Computed values

At the MACE-MPA-0 (machine-learned potential) level, NiPbO₃ in R3̄, rhombohedral shows a lowest optical-branch frequency at the BZ center (negative for an imaginary mode) of 65.44 cm-1.

According to hybrid DFT (HSE06), Hf₄AlB₂Te in P6̄m2, hexagonal has a computed bandgap energy of 0.00 eV.

According to MACE-MPA-0 (machine-learned potential), rhodium monoarsenide in P6₃/mmc, hexagonal (on the lattice of RhSb) has a lowest optical-branch frequency at the BZ center (negative for an imaginary mode) of -59.58 cm-1.

At the DFT (PBEsol) level, SrCuIn₂Ge in I4mm, tetragonal shows a ρ0λ within the basal plane of 15.72 10⁻¹⁶ Ω m², a Poisson's ratio (Voigt–Reuss–Hill average) of 0.258, a longitudinal wave speed cL in a polycrystal of 3.965 km/s, a transverse elastic wave velocity in the polycrystal of 2.265 km/s and a ΘD (elastic) of 266.0 K.

At the r2SCAN+D3(BJ) level, ZrAuCl₆ in P1̄, triclinic (-1% biaxial strain in the (010) plane) shows a distance from gold to the furthest atom in its first coordination sphere of 2.439 angstrom and a relative change in the (010) interplanar spacing of 0.836 %.

According to DFT (PBEsol), ordered LaP₀.₅Sb₀.₅ in P4/mmm, tetragonal has a lowest optical-branch frequency at the BZ center (negative for an imaginary mode) of 64.29 cm-1.

According to HISS, Ag2CaSnSe4 in I-42m has a computed bandgap energy of 2.04 eV.

According to DFT (r2SCAN), lithium tantalate in C2/m, monoclinic (remark: doubtful: two programs disagree under PBEsol) has a cell parameter along the b axis of 8.352 angstrom and a cell angle beta (conventional cell) of 91.55 deg.

At the DFT (r2SCAN) level, FrPtF6 in R-3m (+2% biaxial strain in the (0001) plane, other dimensions held) (remark: without LO-TO splitting) shows a top zone-centre optical mode of 627 cm-1.

According to DFT (PBEsol), AgMnO₂ in C2/m, monoclinic (+1% biaxial strain in the (100) plane) (remark: not the ground state) has a magnetic moment per atom of 0.98 μ_B/atom.

According to DFT (PBEsol), YAlO₂S in P4mm, tetragonal (on the lattice of BiAlO2S) has a computed bandgap energy of 3.09 eV.

According to DFT (r2SCAN), ScRhFeCd in F-43m has a crystallographic density Dx of 8.000 g/cm³, a mean NN distance of 2.772 angstrom, a lattice constant a of 6.403 angstrom and a Fe-site bond length averaged over the 8 nearest neighbours of 2.772 angstrom.

At the DFT (r2SCAN) level, Ag₆S₂Se in I4/mmm, tetragonal shows a ΔEf of -0.08 eV per atom.

At the MACE-MPA-0 (machine-learned potential) level, HfTe in I4₁md, tetragonal (+6.75% shear strain between [110] and [001]) shows a lowest optical-branch frequency at the BZ center (negative for an imaginary mode) of 78.99 cm-1.

According to DFT (r2SCAN), ZrSc₂Pt₃Pd₃In₃ in Imm2, orthorhombic (+2% biaxial strain in the (100) plane) has a lattice constant a of 4.547 angstrom, a cell parameter along the b axis of 14.20 angstrom, a cell parameter along the c axis of 6.683 angstrom, a crystallographic density Dx of 11.01 g/cm³, a mean NN distance of 2.815 angstrom and a minimum distance from Pt to its nearest neighbors of 2.796 angstrom.

At the DFT (PBEsol) level, MoRhNi in P6₃/mmc, hexagonal shows a C13 of 143.4 GPa, a C33 of 501.2 GPa, a C44 of 30.63 GPa, a largest on-site spin moment of 0.273 μB, a Poisson's ratio (Voigt–Reuss–Hill average) of 0.423 and a longitudinal wave speed cL in a polycrystal of 5.492 km/s.